DFT results

| Compound | System | Theory | Remark | Result |
|---|---|---|---|---|
| amorphous oxide with a metal composition of In:Ga:Zn = 2:3:1 | Ga atom (bonded to 5 O; 3.62 Å from the defect) at an O vacancy holding one H (charge -1; as H on metal; the missing O was bonded to 1 In, 1 Ga and 1 Zn; nearest metals In at 1.8 Å, Zn at 2.1 Å, Ga at 2.3 Å, In at 3.2 Å and In at 3.3 Å) | DFT-r2SCAN | such values missed their lab check; a learned potential made the glass; it may ionize in a larger cell; metals trap two of the electrons, and in HSE06 such forms are almost never as stable as charge +1; includes a lasting rearrangement of the glass | quadrupole interaction constant C_Q of the ⁷¹Ga nucleus 22.3 MHz; electric-field-gradient (EFG) asymmetry η 0.78 |
| a-In-Ga-O (cation ratio In:Ga = 1:1) | Ga atom (bonded to 5 O; 2.35 Å from the defect) at interstitial H (charge +1; as a hydroxyl; nearest metals Ga at 2.4 Å, Ga at 2.4 Å, In at 2.8 Å, In at 2.9 Å and Ga at 3.0 Å) | DFT-r2SCAN | such values missed their lab check; a learned potential made the glass; includes a lasting rearrangement of the glass | quadrupole interaction constant C_Q of the ⁷¹Ga nucleus 14.5 MHz; electric-field-gradient (EFG) asymmetry η 0.55 |
| amorphous Ga2O3 | Ga atom (neighbours O at 1.85, 1.86 and 1.94 Å; H at 1.49 Å; nearest metal Ga at 2.91 Å; 1.49 Å from the defect) at interstitial H (charge -1; as H on metal; nearest metals Ga at 1.5 Å, Ga at 2.5 Å, Ga at 2.8 Å, Ga at 3.2 Å and Ga at 3.4 Å) | HSE06 on r²SCAN geometries | such values missed their lab check; a learned potential made the glass; usually not the lowest form at this charge | quadrupole interaction constant C_Q of the ⁷¹Ga nucleus -47.4 MHz; electric-field-gradient (EFG) asymmetry η 0.10 |
| a-Ga-Zn-O (cation ratio Ga:Zn = 2:1) | Ga atom (bonded to 4 O; 3.28 Å from the defect) at an O vacancy (charge +2; the missing O was bonded to 2 Ga and 1 Zn; nearest metals Zn at 2.4 Å, Ga at 2.5 Å, Ga at 2.8 Å, Ga at 2.9 Å and Zn at 3.3 Å) | DFT-r2SCAN | such values missed their lab check; a learned potential made the glass; the sign means little, as η is near 1 | quadrupole interaction constant C_Q of the ⁷¹Ga nucleus -15.2 MHz; electric-field-gradient (EFG) asymmetry η 0.92 |
| amorphous oxide with a metal composition of In:Ga:Zn = 1:3:6 | Ga atom (bonded to 5 O; 3.53 Å from the defect) at an O vacancy holding one H (charge -1; as H on metal; the missing O was bonded to 1 In, 1 Ga and 2 Zn; nearest metals Zn at 1.5 Å, Ga at 1.7 Å, Zn at 2.0 Å, In at 2.6 Å and Ga at 3.5 Å) | DFT-r2SCAN | such values missed their lab check; a learned potential made the glass; metals trap two of the electrons, and in HSE06 such forms are almost never as stable as charge +1 | quadrupole interaction constant C_Q of the ⁷¹Ga nucleus 25.5 MHz; electric-field-gradient (EFG) asymmetry η 0.69 |
| a-Ga-Zn-O (cation ratio Ga:Zn = 1:1) | Ga atom (bonded to 4 O at 1.80 to 1.94 Å), defect-free, quenched sample 6 | DFT-r2SCAN | such values missed their lab check; a learned potential made the glass | quadrupole interaction constant C_Q of the ⁷¹Ga nucleus 27.1 MHz; electric-field-gradient (EFG) asymmetry η 0.65 |
| amorphous In-Ga-Zn oxide (In:Ga:Zn = 2:1:3) | Ga atom (bonded to 5 O; 2.67 Å from the defect) at interstitial H (charge -1; as a hydroxyl; nearest metals Zn at 2.5 Å, Ga at 2.7 Å, Zn at 2.7 Å, In at 2.9 Å and In at 2.9 Å) | DFT-r2SCAN | such values missed their lab check; a learned potential made the glass; it may ionize in a larger cell; metals trap two of the electrons, and in HSE06 such forms are almost never as stable as charge +1; includes a lasting rearrangement of the glass; the sign means little, as η is near 1 | quadrupole interaction constant C_Q of the ⁷¹Ga nucleus -11.9 MHz; electric-field-gradient (EFG) asymmetry η 0.96 |
| a-In-Ga-O (cation ratio In:Ga = 3:1) | Ga atom (bonded to 4 O; 2.30 Å from the defect) at an O vacancy (charge +2; the missing O was bonded to 2 In and 2 Ga; nearest metals Ga at 2.3 Å, In at 2.3 Å, Ga at 2.4 Å, In at 2.6 Å and Ga at 3.4 Å) | LAK on r²SCAN geometries | such values missed their lab check; a learned potential made the glass; includes a lasting rearrangement of the glass | quadrupole interaction constant C_Q of the ⁷¹Ga nucleus 28.6 MHz |
| amorphous In-Ga-Zn oxide (In:Ga:Zn = 3:2:1) | Ga atom (bonded to 4 O and 1 H; to 4 O without the defect; 1.73 Å from the defect) at an O vacancy holding one H (charge +1; as H on metal; the missing O was bonded to 1 In and 2 Ga; nearest metals Ga at 1.7 Å, Ga at 2.1 Å, In at 2.5 Å, Ga at 3.0 Å and Zn at 3.6 Å) | HSE06 on r²SCAN geometries | such values missed their lab check; a learned potential made the glass | quadrupole interaction constant C_Q of the ⁷¹Ga nucleus 17.9 MHz |
| amorphous In-Ga oxide (In:Ga = 1:5) | Ga atom (bonded to 5 O; 3.80 Å from the defect) at an O vacancy holding one H (charge +1; as H on metal; the missing O was bonded to 3 Ga; nearest metals Ga at 1.8 Å, Ga at 1.9 Å, Ga at 2.2 Å, Ga at 3.6 Å and Ga at 3.8 Å) | LAK on r²SCAN geometries | such values missed their lab check; a learned potential made the glass | quadrupole interaction constant C_Q of the ⁷¹Ga nucleus -18.3 MHz |
| a-In-Ga-O (cation ratio In:Ga = 2:1) | Ga atom (bonded to 4 O; to 5 O without the defect; 2.71 Å from the defect) at an O vacancy (charge 0; the missing O was bonded to 1 In and 2 Ga; nearest metals In at 1.8 Å, Ga at 1.8 Å, Ga at 2.7 Å, Ga at 3.0 Å and In at 3.6 Å) | LAK on r²SCAN geometries | such values missed their lab check; a learned potential made the glass; the structure isn't a minimum in HSE06; it may ionize in a larger cell | quadrupole interaction constant C_Q of the ⁷¹Ga nucleus -31.1 MHz |
| a-In-Ga-O (cation ratio In:Ga = 1:2) | Ga atom (bonded to 4 O; 3.67 Å from the defect) at an O vacancy (charge +2; the missing O was bonded to 2 In and 1 Ga; nearest metals In at 2.2 Å, In at 2.3 Å, Ga at 2.8 Å, Ga at 3.3 Å and Ga at 3.5 Å) | HSE06 on r²SCAN geometries | such values missed their lab check; a learned potential made the glass; includes a lasting rearrangement of the glass | quadrupole interaction constant C_Q of the ⁷¹Ga nucleus 30.2 MHz |
| amorphous oxide with a metal composition of In:Ga:Zn = 1:3:2 | Ga atom (bonded to 4 O at 1.85 to 1.88 Å), defect-free, quenched sample 6 | HSE06 on r²SCAN geometries | such values missed their lab check; a learned potential made the glass | quadrupole interaction constant C_Q of the ⁷¹Ga nucleus -11.8 MHz |
| amorphous oxide with a metal composition of In:Ga:Zn = 3:1:1 | Ga atom (bonded to 5 O; 2.96 Å from the defect) at interstitial H (charge +1; as a hydroxyl; nearest metals In at 2.4 Å, Zn at 2.6 Å, In at 2.6 Å, In at 2.9 Å and Ga at 3.0 Å) | DFT-r2SCAN | such values missed their lab check; a learned potential made the glass | quadrupole interaction constant C_Q of the ⁷¹Ga nucleus -13.3 MHz; electric-field-gradient (EFG) asymmetry η 0.84 |
| amorphous oxide with a metal composition of In:Ga:Zn = 1:4:1 | Ga atom (bonded to 4 O; 3.57 Å from the defect) at an O vacancy (charge 0; the missing O was bonded to 1 In, 1 Ga and 1 Zn; nearest metals Ga at 1.5 Å, In at 1.8 Å, Zn at 2.5 Å, Ga at 3.3 Å and Ga at 3.5 Å) | DFT-r2SCAN | such values missed their lab check; a learned potential made the glass | quadrupole interaction constant C_Q of the ⁷¹Ga nucleus 27.1 MHz; electric-field-gradient (EFG) asymmetry η 0.59 |
| a-Ga-Zn-O (cation ratio Ga:Zn = 5:1) | Ga atom (bonded to 6 O at 1.89 to 2.11 Å), defect-free, quenched sample 5 | DFT-r2SCAN | such values missed their lab check; a learned potential made the glass | quadrupole interaction constant C_Q of the ⁷¹Ga nucleus 17.7 MHz; electric-field-gradient (EFG) asymmetry η 0.26 |
| amorphous In-Ga-Zn oxide (In:Ga:Zn = 1:2:1) | Ga atom (bonded to 4 O; 2.58 Å from the defect) at interstitial H (charge -1; as a hydroxyl; nearest metals Zn at 2.5 Å, Zn at 2.5 Å, Ga at 2.6 Å, Ga at 2.6 Å and Ga at 2.9 Å) | HSE06 on r²SCAN geometries | such values missed their lab check; a learned potential made the glass; metals trap two of the electrons, and in HSE06 such forms are almost never as stable as charge +1; includes a lasting rearrangement of the glass | quadrupole interaction constant C_Q of the ⁷¹Ga nucleus 30.2 MHz |
| amorphous In-Ga-Zn oxide (In:Ga:Zn = 2:1:1) | Ga atom (bonded to 4 O; 3.26 Å from the defect) at an O vacancy (charge 0; the missing O was bonded to 3 In and 1 Zn; nearest metals In at 1.8 Å, Zn at 2.1 Å, In at 2.3 Å, In at 2.3 Å and Ga at 3.3 Å) | LAK on r²SCAN geometries | such values missed their lab check; a learned potential made the glass; the sign means little, as η is near 1 | quadrupole interaction constant C_Q of the ⁷¹Ga nucleus 15.9 MHz |
| a-Ga-Zn-O (cation ratio Ga:Zn = 1:2) | Ga atom (bonded to 4 O at 1.81 to 1.91 Å), defect-free, quenched sample 3 | HSE06 on r²SCAN geometries | such values missed their lab check; a learned potential made the glass | quadrupole interaction constant C_Q of the ⁷¹Ga nucleus -22.8 MHz |